Simulation summary

compound; space group; system; method; height relative to the unrelaxed step edge [Å]; lateral offset from the unrelaxed step edge toward the lower terrace [Å]; minimum Ga-Cu distance [Å]
Cu; Fm-3m; gallium impurity atom on the (100) facet, surface: vicinal (9 -1 1), unreconstructed, step direction: [011], terrace width: 11.4 Å, coverage: 1 Ga per 7.6 Å of step, site: step-attached adatom; GGA-PBEsol; -0.08; 2.47; 2.46